Simulation summary

With HISS, we obtain for V2W2SSe7 (#156) a total magnetic moment per atom of 0.17 μ_B/atom.